DFT results

At the r²SCAN+U level, AgNiIrF6 [P-31c, no. 163] shows a largest sphere-integrated spin magnetic moment of 1.75 Bohr magnetons. At the r²SCAN+U level, sanguite (KCuCl3) [P21/c, no. 14] shows a largest sphere-integrated spin magnetic moment of 0.59 Bohr magnetons and an energy of the most stable non-altermagnetic spin configuration with respect to the most stable altermagnetic one of -0.5 meV per magnetic atom. At the r²SCAN level, ScTi5In6 [Immm, no. 71] shows a largest sphere-integrated spin magnetic moment of 1.23 Bohr magnetons. At the r²SCAN level, Ba2InRuO6 [P-3m1, no. 164] shows a largest sphere-integrated spin magnetic moment of 1.59 Bohr magnetons.